According to transition-state theory on rev-vdW-DF2//r2SCAN+rVV10, the etch step (*Ge)3GeH + HF(g) + H2O(g) → (*Ge)2GeHF + *GeH + H2O(g) (HF breaking the Ge-Ge back bond, with H2O as the proton's relay) on (111) surface of germanium with every outermost atom terminated by a single hydrogen atom (1.25 nm² cell) (remark: r2SCAN+rVV10 missed its lab check on barriers) has a log10 of the forward rate constant (s⁻¹) at 25 °C, starting from the adsorbed reactant of -21.8, a log10 of the forward rate constant (s⁻¹) at 250 °C, starting from the adsorbed reactant of -7.6 and a log10 of the forward rate constant (s⁻¹) at 600 °C, starting from the adsorbed reactant of -0.1. At the r2SCAN level, interstitial H in zinc-blende CdTe [F-43m] (in the lowest form on its migration path) (remark: not checked against measurements) shows a relaxation volume (charge state +1, electron reservoir at the VBM) of 21.3 Å³ and a relaxation volume (charge state +1, electron reservoir at the CBM) of 34.0 Å³. According to RPBE-D3//r2SCAN+rVV10, SiMeCl3 adsorbed on fluorinated monoclinic HfO2(-111), with 18.3 F per nm² (coverage 0.76 per nm², intact) (remark: not checked against measurements; the surface is metastable, as it has a lower form) has an adsorption energy, defined as E(adsorbate/surface) − E(surface) − E(free adsorbate) of -0.41 eV. According to r2SCAN+rVV10, ClF3 adsorbate on the (110) face of chlorinated rutile TiO2, 2.6 terminal Cl/nm² and 2.6 bridging Cl/nm² (coverage 0.87 per nm², intact) (remark: at best metastable, as a reacted form is lower in r2SCAN+rVV10) has a Bader net charge on the adsorbed molecule or its fragments of -0.14 e and an adsorption-induced vacuum level shift of -0.26 eV. At the rev-vdW-DF2 level, O incorporated interstitially just under the mixed Al–Ir termination of IrAl(110) (the most weakly bound atom of an adsorbed layer of 5.9 O atoms/nm² (3 per cell), with the others left on the surface, most stable site up to 2.15 Å deep) (remark: metastable, as a structure with another adatom moved lies lower) shows a signed vertical distance of O above the clean slab's top atoms of -1.13 Å, a minimum O–Al interatomic distance of 1.82 Å, a minimum O–Ir interatomic distance of 2.16 Å, a nearest-neighbor O–O distance between this atom and the rest of the layer of 2.73 Å and a net charge on oxygen (Bader partitioning) of -1.31 e. At the HSE06 on r2SCAN geometries level, an extra La atom in amorphous Si3N4 (charge +1, mean over cells) (remark: not checked against measurements; a learned potential made the glass; the guest binds to a flaw of the glass in some cells; a lower path may be missing; an electronic state is unsure) shows a migration barrier over 10 Å from the lowest-energy site of 6.97 eV. According to PBEsol ΔSCF on r2SCAN+rVV10 geometries, a C atom (in C9H9O3Ru; bonded to 2 H and C, and to Pt of the surface) of the adsorbed product of the step Ru(dmbd)(CO)3 → C9H9O3Ru* + H* (Ru(dmbd)(CO)3 dissociates at a C-H bond of one of the diene's methyls; dmbd = 2,3-dimethylbutadiene) on bare Pt(111) (coverage 0.94 per nm²) (remark: its lab check passed, but had no case like this; the program warned about the relaxation's electronic state; the product may have lower forms) has a C 1s core-level binding energy relative to EF (calibrated against one experimental peak) of 283.70 eV. At the RPBE//rev-vdW-DF2 level, the (110) surface of NbAl3 [I4/mmm] (outer planes as cut: Al2/AlNb/Al2/AlNb at depths of 0.0/1.4/2.7/4.1 Å, axes: 3.8 × 3.8 × 8.6 Å) (remark: not checked against measurements) shows a specific surface energy (at mid-range chemical potentials) of 1.27 J/m². According to B3LYP-D4/C-PCM with no outer waters, the aqueous species Ga(C2H3N3)(OH)(H2O)4²⁺ (octahedral, singlet, ligand bound by 1 ring N, protonated at ring N; ligand, in any protonation state: 1,2,3-triazole) has a largest harmonic vibrational wave number ν̃ of 3818 cm⁻¹. At the ωB97X-D3(BJ) level, gaseous SiEtCl2⁻ (singlet, anion of: dichloro(ethyl)silicon) shows a zero-point vibrational energy (ZPVE) of 1.855 eV. According to r2SCAN+rVV10 with PBEsol's Born charges and ε∞, a (111)-oriented SrTiO3/SrHfO3 perovskite superlattice (1 and 1 cation planes in turn, stress-free, space group P21/c, pseudocubic axes a ≤ b ≤ c, single domain at 0 K and fixed strain) (remark: this method missed its lab check; omits the quantum motion that keeps real SrTiO3 non-polar) has a min. principal dielectric constant (static) of 46.2, a second-largest principal static dielectric constant of 52.7 and a largest principal zero-frequency dielectric constant of 59.2. At the HSE06 level, Zn on Y's site in cubic Y2O3 [Ia-3] (in its lowest form at each charge) (remark: not checked against measurements) shows a change in charged-state formation energy at EF = VBM, q = -1, hydrostatic ΔV/V = -1.5% of -75 meV, a change in defect formation energy at -2% biaxial strain in the (001) plane, most favorable orientation, charge state -1, Fermi level at the VBM of -160 meV, a formation energy at -1% strain under [110] uniaxial stress relative to the unstrained crystal, charge state -1, energetically most favourable orientation, Fermi level at the valence band maximum of -46 meV and a formation energy at +1% strain under [110] uniaxial stress relative to the unstrained crystal, charge state -1, energetically most favourable orientation, Fermi level at the valence band maximum of -9 meV. At the optB88-vdW//rev-vdW-DF2 level, the elementary step CHCHCCHCH* + * → CHCHCCH* + CH* on Mo(110) (remark: the same calculation in rev-vdW-DF2 missed its lab check) shows a forward activation barrier from the adsorbed reactant of 0.67 eV. According to r2SCAN, an O atom (bonded to 3 In and 1 Ga; 3.06 Å from the defect) at an O vacancy (charge +2; the missing O was bonded to 1 In and 3 Ga; nearest metals In at 2.0 Å, Ga at 2.3 Å, Ga at 2.5 Å, Ga at 2.6 Å and Ga at 2.9 Å) in amorphous InGaO_x (In/Ga = 1/1) (remark: not checked against measurements; a learned potential made the glass; without the cell's charged background, about 0.2 eV higher per unit of positive charge; with the core hole its sign may differ) has an initial-state chemical shift of the O 1s binding energy from its mean in the defect-free film of 0.61 eV and an initial-state contribution to the O 1s binding energy shift, referenced to the same atom with no defect present of -0.14 eV. At the HSE06 + Boltzmann transport with a constant mean free path level, L12 Ir3Nb (r2SCAN structure) (remark: the same calculation in r2SCAN missed its lab check) shows a nH(295 K) from the magnitude of the mean Hall coefficient of 11.4 ×10²² cm⁻³ and a Hall mobility μH at 295 K per nanometer of mean free path of 0.387 cm2/V·s. According to optB88-vdW//r2SCAN+rVV10, the reaction O-H* + MoO2Br2 → O-MoO2Br* + HBr at a full inhibitor layer of acetylacetone (enol) (bound by Hacac + OH* → C5H7O2* + H2O; 3.6 per nm²), less one molecule per cell, on amorphous Al2O3 with 7.2×10¹⁴ OH/cm² (1.11 nm² cell) (remark: not checked against measurements; an unconfirmed saddle; one patch of a glass that a learned potential made; the slab has a lower form) has a transition-state energy relative to the separated reactants of -0.58 eV, an activation barrier from the adsorbed state of 0.49 eV and a ΔETS, inhibited minus uninhibited surface, each at its best site of 0.37 eV.